Relaxed structures from a DFT study of Ge on C's site next to Mg on C's site in C (Fd-3m)

They can include metastable forms and reference structures, such as a clean host or a free molecule. Learned potentials proposed many of the starting structures, and made any amorphous part.

A periodic cell (C254GeMg, charge -1, net moment 1 μB), relaxed in HSE06:
256
Lattice="-7.0907 7.0907 7.0907 7.0907 -7.0907 7.0907 7.0907 7.0907 -7.0907" pbc="T T T"
C 7.095 7.054 -7.054
C 7.092 5.305 -5.304
C 5.318 7.087 -5.314
C 6.203 4.425 -4.425
C 4.431 6.205 -4.431
C 7.969 6.21 -4.425
C 6.202 7.978 -4.431
C 7.086 3.544 -3.542
C 5.316 5.317 -3.546
C 3.549 7.097 -3.546
C 7.084 7.096 -3.547
C 2.659 2.662 -2.658
C 4.429 4.428 -2.665
C 7.962 4.438 -2.653
C 2.665 6.214 -2.664
C 6.2 6.206 -2.662
C 4.432 7.979 -2.662
C 2.662 9.749 -2.659
C 9.694 2.684 -2.609
C 3.547 1.771 -1.772
C 7.082 1.776 -1.773
C 5.315 3.54 -1.78
C 3.545 5.313 -1.783
C 7.082 5.32 -1.776
C 5.316 7.089 -1.78
C 3.546 8.863 -1.774
C 1.778 10.632 -1.768
C 10.569 1.767 -1.733
C 8.824 3.553 -1.742
C 2.673 0.881 -0.877
C 6.2 0.894 -0.893
C 9.711 0.891 -0.853
C 4.43 2.659 -0.888
C 7.954 2.663 -0.87
C 2.657 4.431 -0.891
C 6.197 4.422 -0.897
C 4.428 6.188 -0.906
C 2.658 7.973 -0.894
C 0.888 9.747 -0.884
C 0.894 13.278 -0.878
C 13.324 0.854 -0.819
C 0.923 2.657 -0.849
C 3.553 -0.002 0.004
C 7.086 0.017 -0.009
C 10.623 0 0.014
C 1.805 1.778 0.033
C 5.315 1.776 -0.002
C 8.84 1.776 0.02
C 3.545 3.544 0
C 7.078 3.542 0.004
C 1.767 5.315 -0.005
C 5.317 5.297 -0.023
C 3.543 7.064 -0.03
C 1.772 8.861 0
C 0.004 10.632 0.006
C 1.78 12.396 0.008
C 6.202 6.169 0.848
C 4.419 7.929 0.844
C 2.665 -0.892 0.893
C 6.21 -0.856 0.866
C 9.748 -0.883 0.892
C 0.895 0.881 0.901
C 4.434 0.892 0.887
C 7.967 0.897 0.895
C 11.522 0.887 0.888
C -0.886 2.662 0.887
C 2.675 2.657 0.903
C 6.197 2.661 0.889
C 9.747 2.662 0.889
C 0.881 4.431 0.885
C 4.43 4.427 0.881
C 7.975 4.425 0.884
C -0.892 6.214 0.893
C 2.651 6.194 0.879
C 0.879 7.973 0.886
C -0.887 9.749 0.89
C 2.672 9.727 0.9
C 0.895 11.512 0.897
C -0.884 13.272 0.908
C 7.12 -1.705 1.74
C 5.327 7.047 1.71
C 3.496 8.732 1.724
C 3.553 -1.775 1.781
C 10.635 -1.772 1.776
C 1.776 -0.002 1.781
C 5.318 0.015 1.768
C 8.87 0.017 1.776
C 0 1.771 1.774
C 3.553 1.776 1.781
C 7.085 1.778 1.778
C 10.638 1.777 1.773
C 1.772 3.544 1.773
C 5.315 3.543 1.772
C 8.865 3.544 1.773
C -0.011 5.313 1.773
C 3.54 5.312 1.768
C 7.092 5.301 1.758
C -1.774 7.097 1.777
C 1.742 7.064 1.77
C -0.002 8.863 1.774
C -1.774 10.632 1.779
C 1.783 10.626 1.788
C 6.271 7.906 2.454
C 6.256 -2.554 2.59
C 8.008 6.171 2.639
C 2.616 7.929 2.646
C 9.75 -2.654 2.659
C 2.646 -2.645 2.684
C 4.428 -0.865 2.655
C 7.993 -0.855 2.652
C 2.659 0.892 2.662
C 6.203 0.896 2.66
C 9.755 0.896 2.658
C -2.657 2.659 2.657
C 0.884 2.659 2.658
C 4.435 2.66 2.663
C 7.977 2.661 2.66
C -0.892 4.428 2.657
C 2.653 4.427 2.658
C 6.204 4.425 2.654
C -2.658 6.205 2.659
C 0.866 6.188 2.656
C 4.426 6.198 2.654
C -0.89 7.979 2.66
C -2.661 9.749 2.662
C 0.883 9.747 2.664
C 10.635 -3.545 3.544
C 7.101 -3.425 3.505
C 1.754 -1.753 3.55
C 8.876 -1.751 3.544
C 5.306 -1.729 3.534
C 3.54 0.015 3.546
C 7.093 0.015 3.544
C -1.774 1.773 3.543
C 1.77 1.776 3.543
C 5.32 1.778 3.548
C 8.866 1.777 3.546
C -3.54 3.541 3.544
C -0.007 3.54 3.543
C 3.544 3.543 3.543
C 7.092 3.544 3.546
C -1.774 5.317 3.544
C 1.749 5.297 3.545
C 5.309 5.306 3.537
C 7.139 7.031 3.478
C -3.542 7.087 3.546
C -0.008 7.089 3.544
C -1.775 8.864 3.545
C 1.76 8.864 3.548
C 3.483 7.047 3.555
C 3.445 -3.443 3.677
C 6.035 -4.019 4.263
C 7.992 -2.624 4.426
C 2.639 -0.856 4.438
C 6.202 -0.867 4.43
C 0.879 0.894 4.428
C 4.432 0.896 4.431
C 7.978 0.893 4.431
C -0.889 2.657 4.428
C 2.661 2.661 4.425
C 6.206 2.661 4.434
C -2.653 4.425 4.431
C 0.876 4.422 4.425
C 4.427 4.425 4.432
C 7.983 4.425 4.432
C -4.41 6.181 4.434
C -0.89 6.206 4.428
C 2.62 6.169 4.43
C 6.194 6.172 4.422
C -2.659 7.978 4.43
C 0.877 7.976 4.433
C -0.891 9.748 4.43
C 4.362 -2.554 4.484
C 4.226 7.906 4.498
C 8.863 -3.541 5.316
C 5.278 -3.425 5.329
C 7.091 -1.752 5.319
C 3.512 -1.705 5.348
C 1.763 0.017 5.314
C 5.316 0.015 5.321
C 8.863 0.006 5.314
C -0.001 1.776 5.31
C 3.55 1.778 5.313
C 7.092 1.777 5.32
C -1.769 3.544 5.314
C 1.776 3.542 5.306
C 5.318 3.544 5.32
C -3.532 5.305 5.32
C -0.004 5.32 5.31
C 3.531 5.301 5.32
C 7.093 5.309 5.321
C -5.282 7.054 5.323
C -1.775 7.096 5.312
C 1.756 7.086 5.322
C 5.25 7.031 5.367
C 7.271 -5.431 5.499
C 4.428 -4.423 6.195
C 2.645 -2.644 6.215
C 6.198 -2.623 6.22
C 0.883 -0.883 6.197
C 4.424 -0.855 6.221
C 7.975 -0.877 6.203
C -0.886 0.886 6.195
C 2.667 0.896 6.195
C 6.203 0.893 6.206
C -2.655 2.656 6.202
C 0.902 2.663 6.182
C 4.432 2.661 6.205
C -4.422 4.421 6.213
C -0.881 4.438 6.19
C 2.656 4.425 6.203
C 6.204 4.425 6.21
C -2.653 6.21 6.197
C 0.879 6.207 6.202
C 4.411 6.171 6.235
C 5.323 -5.313 7.093
C 3.542 -3.54 7.092
C 7.088 -3.541 7.091
C 1.767 -1.768 7.095
C 5.316 -1.751 7.104
C 0.004 -0.004 7.075
C 3.548 0.017 7.098
C 7.086 0.006 7.091
C -1.77 1.773 7.078
C 1.792 1.776 7.068
C 5.318 1.777 7.093
C -3.531 3.536 7.102
C 3.545 3.544 7.093
C 0.03 3.553 7.052
C -1.769 5.338 7.072
C 1.777 5.323 7.085
C 5.314 5.299 7.11
C 0.919 0.891 7.939
C -0.837 2.684 7.922
C 4.431 -2.654 7.978
C 2.664 -0.883 7.976
C 4.43 0.896 7.983
C 2.661 2.662 7.975
C -2.635 4.446 7.964
C 0.897 4.447 7.963
C 4.43 4.423 7.986
C 0.039 1.767 8.797
C -1.641 3.647 8.764
C 5.316 -3.545 8.863
C 3.548 -1.772 8.863
C 1.786 0 8.851
C 3.545 1.777 8.866
C 1.773 3.551 8.86
C 2.668 -2.668 9.749
C 0.877 2.668 9.747
C 2.66 0.887 9.75
Ge -2.41 2.498 9.999
C 1.791 -1.791 10.633
C 1.774 1.778 10.642
Mg -1.086 1.275 11.324
C 0.953 0.854 11.552

A periodic cell (C254GeMg, charge +1, net moment 1 μB), relaxed in DD-r2SCAN (17.3% exact exchange):
256
Lattice="-7.0916 7.0916 7.0916 7.0916 -7.0916 7.0916 7.0916 7.0916 -7.0916" pbc="T T T"
C 7.092 7.089 -7.082
C 6.204 6.199 -6.197
C 7.096 5.314 -5.314
C 5.318 7.09 -5.314
C 4.433 6.205 -4.43
C 7.089 3.544 -3.545
C 5.32 5.317 -3.548
C 3.551 7.098 -3.546
C 2.665 2.666 -2.66
C 4.433 4.428 -2.666
C 7.969 4.434 -2.656
C 2.67 6.216 -2.663
C 6.205 6.204 -2.665
C 4.434 7.98 -2.663
C 2.66 9.752 -2.659
C 9.7 2.677 -2.609
C 3.546 1.773 -1.773
C 7.083 1.772 -1.77
C 5.317 3.538 -1.781
C 1.788 3.564 -1.772
C 3.55 5.314 -1.785
C 7.087 5.316 -1.779
C 5.319 7.087 -1.784
C 3.546 8.864 -1.777
C 1.776 10.635 -1.769
C 10.569 1.781 -1.726
C 8.83 3.551 -1.744
C 2.661 0.889 -0.883
C 6.2 0.888 -0.887
C 0.915 2.691 -0.852
C 4.431 2.657 -0.888
C 7.957 2.659 -0.87
C 2.667 4.436 -0.887
C 6.201 4.418 -0.9
C 0.888 6.217 -0.883
C 4.431 6.187 -0.911
C 2.656 7.974 -0.899
C 6.208 7.974 -0.902
C 0.886 9.749 -0.887
C 9.706 0.879 -0.842
C 13.284 0.897 -0.839
C 3.547 -0.002 0.003
C 7.086 0.007 0
C 10.618 -0.005 0.026
C 1.784 1.777 0.014
C 5.315 1.772 0
C 8.841 1.776 0.023
C 3.546 3.543 -0.001
C 7.08 3.539 0.002
C 0 3.566 0.021
C 1.77 5.317 -0.002
C 5.318 5.293 -0.029
C 3.539 7.06 -0.041
C 7.098 7.082 -0.024
C 1.768 8.86 -0.006
C 0.005 10.633 0.005
C 6.205 6.161 0.836
C 4.412 7.923 0.824
C 2.664 -0.893 0.892
C 6.209 -0.872 0.882
C 9.744 -0.888 0.9
C 0.89 0.888 0.892
C 4.431 0.887 0.887
C 7.967 0.89 0.899
C 11.517 0.886 0.9
C -0.887 2.667 0.899
C 2.665 2.659 0.893
C 6.198 2.657 0.889
C 9.746 2.661 0.895
C 0.885 4.438 0.897
C 4.432 4.424 0.879
C 7.977 4.422 0.882
C -0.891 6.219 0.901
C 2.651 6.193 0.877
C 0.877 7.975 0.885
C 2.665 9.728 0.889
C -0.886 9.75 0.89
C 0.895 11.518 0.893
C 5.32 7.037 1.685
C 3.486 8.723 1.703
C 3.559 -1.781 1.784
C 10.638 -1.775 1.778
C 7.121 -1.731 1.766
C 1.776 -0.004 1.776
C 5.319 0.006 1.773
C 8.867 0.012 1.78
C -0.001 1.773 1.777
C 3.547 1.772 1.775
C 7.085 1.775 1.779
C 10.635 1.777 1.78
C -1.777 3.549 1.78
C 1.772 3.544 1.775
C 5.314 3.539 1.77
C 8.863 3.544 1.776
C -0.012 5.317 1.78
C 3.539 5.308 1.765
C 7.091 5.298 1.753
C -1.774 7.1 1.781
C 1.738 7.063 1.769
C -0.002 8.864 1.775
C -1.772 10.633 1.778
C 1.788 10.624 1.786
C 6.249 7.911 2.408
C 6.258 -2.596 2.641
C 4.428 6.191 2.647
C 8.007 6.172 2.628
C 2.608 7.928 2.643
C 2.665 -2.661 2.683
C 9.755 -2.655 2.661
C 0.886 -0.886 2.662
C 4.435 -0.879 2.662
C 7.994 -0.862 2.661
C -0.887 0.886 2.661
C 2.66 0.887 2.659
C 6.203 0.891 2.662
C 9.753 0.893 2.663
C -2.66 2.66 2.663
C 0.885 2.658 2.66
C 4.432 2.657 2.659
C 7.977 2.659 2.661
C -0.893 4.431 2.663
C 2.654 4.424 2.659
C 6.204 4.421 2.652
C -2.66 6.208 2.662
C 0.865 6.19 2.66
C -0.89 7.981 2.663
C -2.659 9.75 2.661
C 0.884 9.748 2.663
C -0.886 11.521 2.661
C 7.131 -3.465 3.546
C 5.32 -1.749 3.549
C 8.885 -1.748 3.546
C 0 0 3.544
C 3.546 0.005 3.547
C 7.094 0.011 3.548
C -1.773 1.773 3.545
C 1.773 1.771 3.543
C 5.319 1.774 3.547
C 8.864 1.777 3.548
C -3.544 3.544 3.547
C -0.007 3.54 3.545
C 3.543 3.539 3.543
C 7.091 3.542 3.546
C -1.777 5.32 3.547
C 1.749 5.296 3.543
C 5.307 5.299 3.535
C 8.876 5.305 3.542
C 3.477 7.046 3.538
C 7.143 7.034 3.464
C -3.546 7.093 3.546
C -0.009 7.089 3.547
C -1.775 8.864 3.547
C 1.759 8.862 3.549
C -3.543 10.639 3.543
C 1.768 -1.766 3.551
C 3.486 -3.475 3.688
Mg 5.923 8.24 4.171
C 8.012 -2.615 4.435
C 2.656 -0.874 4.437
C 6.208 -0.871 4.437
C 0.886 0.887 4.427
C 4.434 0.891 4.431
C 7.978 0.892 4.432
C -0.889 2.657 4.428
C 2.662 2.656 4.426
C 6.205 2.659 4.433
C -2.661 4.432 4.432
C 0.875 4.421 4.429
C 4.425 4.42 4.433
C 7.981 4.427 4.432
C -4.43 6.202 4.431
C -0.892 6.206 4.431
C 2.614 6.161 4.441
C 6.192 6.158 4.422
C -2.661 7.979 4.432
C 0.875 7.975 4.436
C -0.89 9.748 4.43
C 6.249 -4.18 4.5
C 4.412 -2.597 4.488
C 4.159 7.846 4.565
C 7.098 -1.749 5.329
C 1.773 0.005 5.313
C 5.319 0.011 5.323
C 8.865 0.006 5.314
C 0.002 1.772 5.308
C 3.551 1.774 5.313
C 7.091 1.776 5.32
C -1.773 3.546 5.313
C 1.775 3.539 5.307
C 5.318 3.541 5.321
C -3.545 5.317 5.322
C -0.006 5.319 5.313
C 3.527 5.294 5.324
C 7.092 5.31 5.322
C -5.316 7.091 5.32
C -1.776 7.094 5.317
C 1.751 7.083 5.328
C 7.143 -5.236 5.377
C 5.32 -3.457 5.374
C 3.539 -1.732 5.35
C 5.238 7.02 5.391
C 4.428 -4.419 6.22
C 2.651 -2.65 6.217
C 6.205 -2.609 6.25
C 0.888 -0.889 6.194
C 4.431 -0.861 6.224
C 2.67 0.891 6.195
C 6.205 0.892 6.207
C -2.657 2.657 6.198
C 0.902 2.659 6.182
C 4.433 2.658 6.206
C -4.427 4.428 6.212
C -0.883 4.437 6.192
C 2.653 4.419 6.207
C 6.204 4.425 6.212
C -2.659 6.209 6.202
C 0.875 6.202 6.209
C 7.975 6.206 6.205
C 4.397 6.159 6.252
C 5.307 -5.307 7.112
C 3.539 -3.538 7.103
C 1.77 -1.771 7.094
C 5.318 -1.744 7.118
C 3.55 0.013 7.097
C 7.087 0.007 7.095
C -1.772 1.77 7.068
C 1.793 1.773 7.067
C 5.32 1.776 7.094
C -3.533 3.535 7.101
C 3.546 3.541 7.094
C 0.03 3.554 7.05
C -5.315 5.314 7.096
C -1.768 5.331 7.08
C 1.774 5.32 7.091
C 5.316 5.299 7.112
C 0.921 0.884 7.934
C -0.833 2.679 7.915
C 4.432 -2.652 7.987
C 2.667 -0.885 7.974
C 4.433 0.894 7.983
C 2.663 2.659 7.975
C -2.635 4.437 7.974
C 0.896 4.441 7.97
C 4.431 4.422 7.989
C 1.788 -0.001 8.847
C 0.04 1.773 8.784
C -1.626 3.631 8.78
C 3.546 -1.771 8.868
C 3.549 1.776 8.864
C 1.777 3.551 8.86
C 2.665 0.887 9.745
C 0.887 2.667 9.744
C 2.665 -2.665 9.752
Ge -2.422 2.47 9.941
C 1.783 1.785 10.626
C 0.921 0.899 11.512

A periodic cell (C254GeMg), relaxed in DD-r2SCAN (17.3% exact exchange):
256
Lattice="-7.0916 7.0916 7.0916 7.0916 -7.0916 7.0916 7.0916 7.0916 -7.0916" pbc="T T T"
C 6.203 6.201 -6.2
C 7.095 5.315 -5.316
C 5.318 7.091 -5.316
C 4.433 6.206 -4.432
C 7.088 3.545 -3.545
C 5.32 5.318 -3.549
C 3.552 7.099 -3.546
C 2.667 2.666 -2.66
C 4.434 4.429 -2.666
C 7.966 4.435 -2.655
C 2.672 6.217 -2.664
C 6.204 6.205 -2.664
C 4.435 7.98 -2.663
C 2.66 9.751 -2.658
C 9.693 2.679 -2.604
C 3.547 1.773 -1.773
C 7.081 1.771 -1.77
C 5.317 3.539 -1.78
C 1.792 3.565 -1.771
C 3.552 5.315 -1.785
C 7.086 5.317 -1.779
C 5.319 7.088 -1.783
C 3.546 8.864 -1.776
C 1.776 10.634 -1.768
C 10.553 1.767 -1.723
C 8.825 3.55 -1.743
C 2.663 0.887 -0.882
C 6.199 0.887 -0.886
C 0.919 2.691 -0.852
C 4.432 2.657 -0.887
C 7.954 2.659 -0.869
C 2.668 4.437 -0.887
C 6.2 4.419 -0.899
C 0.888 6.216 -0.884
C 4.431 6.187 -0.91
C 2.656 7.973 -0.897
C 9.703 0.887 -0.845
C 0 -0.001 0.006
C 3.548 -0.005 0.004
C 7.085 0.004 0.002
C 10.617 -0.002 0.02
C 1.787 1.777 0.015
C 5.314 1.771 0.001
C 8.836 1.772 0.025
C 3.547 3.544 0
C 7.078 3.539 0.003
C 0 3.565 0.02
C 1.77 5.317 -0.001
C 5.318 5.294 -0.027
C 3.54 7.062 -0.038
C 1.767 8.86 -0.005
C 0.003 10.634 0.004
C 6.204 6.164 0.84
C 4.412 7.923 0.83
C 6.209 -0.876 0.884
C 9.745 -0.886 0.896
C 0.89 0.887 0.891
C 4.431 0.886 0.888
C 7.965 0.891 0.9
C 11.516 0.887 0.896
C -0.888 2.666 0.896
C 2.666 2.659 0.894
C 6.197 2.657 0.89
C 9.744 2.659 0.894
C 0.885 4.437 0.896
C 4.431 4.425 0.881
C 7.976 4.423 0.882
C -0.892 6.217 0.9
C 2.65 6.193 0.878
C 0.875 7.973 0.884
C 2.664 9.724 0.892
C -0.887 9.751 0.888
C 0.895 11.517 0.893
C 5.323 7.042 1.69
C 3.481 8.723 1.71
C 3.559 -1.787 1.787
C 10.639 -1.773 1.776
C 7.121 -1.735 1.768
C 1.776 -0.005 1.776
C 5.318 0.003 1.774
C 8.867 0.012 1.78
C -0.001 1.773 1.776
C 3.548 1.772 1.776
C 7.083 1.773 1.78
C 10.635 1.776 1.779
C -1.777 3.548 1.779
C 1.772 3.544 1.776
C 5.314 3.54 1.771
C 8.863 3.543 1.775
C -0.013 5.315 1.78
C 3.539 5.311 1.767
C 7.092 5.299 1.753
C -1.774 7.099 1.78
C 1.734 7.062 1.768
C -0.004 8.864 1.774
C -1.773 10.634 1.776
C 1.786 10.623 1.787
C 6.259 -2.603 2.64
C 2.601 7.923 2.64
C 2.664 -2.665 2.687
C 9.757 -2.654 2.659
C 0.885 -0.886 2.662
C 4.435 -0.883 2.663
C 7.995 -0.863 2.66
C -0.887 0.886 2.66
C 2.66 0.886 2.66
C 6.202 0.89 2.663
C 9.753 0.893 2.662
C -2.66 2.659 2.662
C 0.884 2.657 2.66
C 4.432 2.657 2.66
C 7.976 2.659 2.662
C -0.895 4.429 2.662
C 2.653 4.425 2.659
C 6.204 4.423 2.652
C -2.66 6.206 2.662
C 0.862 6.187 2.66
C 4.423 6.198 2.652
C -0.891 7.98 2.663
C 0.882 9.747 2.663
C -2.658 9.75 2.66
C -0.887 11.522 2.66
C 5.32 -1.755 3.549
C 8.888 -1.746 3.547
C -0.001 0 3.543
C 3.546 0.003 3.547
C 7.094 0.01 3.547
C -1.773 1.772 3.545
C 1.773 1.771 3.543
C 5.318 1.774 3.547
C 8.864 1.776 3.548
C -3.544 3.543 3.547
C -0.009 3.539 3.545
C 3.543 3.54 3.542
C 7.091 3.543 3.546
C -1.777 5.318 3.548
C 1.745 5.294 3.547
C 5.306 5.303 3.534
C -3.544 7.091 3.546
C -0.011 7.088 3.547
C -1.775 8.864 3.547
C 1.754 8.862 3.549
C -3.541 10.639 3.542
C 7.14 -3.463 3.551
C 1.767 -1.768 3.55
C 3.462 7.042 3.551
C 3.481 -3.483 3.687
C 8.018 -2.613 4.432
C 2.656 -0.876 4.437
C 6.208 -0.874 4.436
C 0.886 0.887 4.427
C 4.435 0.89 4.43
C 7.977 0.891 4.432
C -0.889 2.656 4.429
C 2.662 2.657 4.425
C 6.204 2.659 4.433
C -2.66 4.43 4.433
C 0.873 4.419 4.428
C 4.424 4.423 4.432
C 7.982 4.427 4.431
C -4.428 6.201 4.432
C -0.893 6.205 4.432
C 2.612 6.164 4.432
C 6.192 6.163 4.42
C -2.66 7.978 4.433
C 0.873 7.974 4.436
C -0.891 9.747 4.43
C 6.264 -4.183 4.492
C 4.412 -2.603 4.487
C 4.182 7.918 4.492
C 7.099 -1.75 5.327
C 3.54 -1.735 5.349
C 1.774 0.004 5.313
C 5.319 0.01 5.322
C 8.865 0.006 5.314
C 0.002 1.771 5.309
C 3.552 1.773 5.311
C 7.091 1.776 5.319
C -1.773 3.545 5.316
C 1.775 3.539 5.307
C 5.318 3.543 5.319
C -3.544 5.315 5.323
C -0.007 5.317 5.314
C 3.525 5.299 5.32
C 7.091 5.312 5.32
C -5.313 7.091 5.32
C -1.777 7.091 5.319
C 1.749 7.083 5.327
C 7.149 -5.231 5.377
C 5.323 -3.463 5.368
C 5.23 7.033 5.377
C 6.192 -6.193 6.247
C 4.423 -4.425 6.213
C 2.65 -2.651 6.217
C 6.204 -2.613 6.246
C 0.888 -0.889 6.194
C 4.431 -0.863 6.223
C -0.884 0.882 6.192
C 2.672 0.891 6.193
C 6.204 0.891 6.206
C -2.657 2.656 6.202
C 0.903 2.659 6.182
C 4.433 2.659 6.204
C 7.977 2.657 6.205
C -4.427 4.426 6.214
C -0.883 4.435 6.194
C 2.654 4.422 6.205
C 6.203 4.427 6.21
C -2.658 6.206 6.205
C 0.874 6.202 6.208
C 4.4 6.171 6.239
C 5.306 -5.307 7.107
C 3.539 -3.54 7.099
C 1.77 -1.772 7.093
C 5.318 -1.746 7.117
C 0.008 -0.009 7.069
C 3.552 0.012 7.095
C 7.086 0.006 7.093
C -1.771 1.77 7.074
C 1.797 1.772 7.065
C 5.32 1.776 7.093
C -3.533 3.532 7.106
C 3.547 3.543 7.092
C 0.029 3.55 7.054
C -5.315 5.314 7.097
C -1.77 5.324 7.087
C 1.773 5.32 7.09
C 5.313 5.304 7.107
C 0.927 0.887 7.931
C -0.833 2.679 7.921
C 4.431 -2.654 7.985
C 2.668 -0.886 7.974
C 4.434 0.893 7.982
C 2.665 2.659 7.973
C -2.633 4.427 7.984
C 0.897 4.44 7.97
C 4.432 4.425 7.986
C -4.427 6.196 7.985
C 1.792 -0.002 8.845
C 0.049 1.767 8.782
C -1.633 3.609 8.801
C 3.547 -1.773 8.867
C 3.55 1.776 8.863
C 1.779 3.551 8.859
C -0.828 0.827 9.502
C 0.919 -0.921 9.72
C 2.667 0.887 9.744
C 0.893 2.667 9.743
C 2.666 -2.667 9.752
Ge -2.427 2.426 9.985
C 0.057 -0.059 10.549
C 1.787 -1.788 10.633
C 1.787 1.784 10.626
Mg -1.149 1.148 11.262
C 0.927 0.898 11.512
C 0.884 -0.885 13.296
